Task: estimate the r2SCAN+rVV10 result for the reaction Si-N + HF → Si-F + H-N of one molecule with one Si-N bond in hydrogenated silicon nitride glass (SiN:H, H atomic fraction 20%) represented by Si44N62H26 (for one 1.76 Å Si–N linkage taken as typical, its attacked Si having 4 bonds to N and its outgoing N bridging 3 Si at 120° and 122° to the linkage, computed at the transition state) (remark: the glass is a bond-switching model; the highest of 2 saddles; the attacked bond doesn't fully break; a higher saddle may lie on the way).
Answer: Si···N separation of the attacked centre and the leaving atom 1.88 angstrom, r(Si_attacked–F_molecule) 2.31 angstrom, separation of the migrating hydrogen from the molecule-derived fluorine 1.66 angstrom and N···H distance (leaving atom to transferred atom) 1.06 angstrom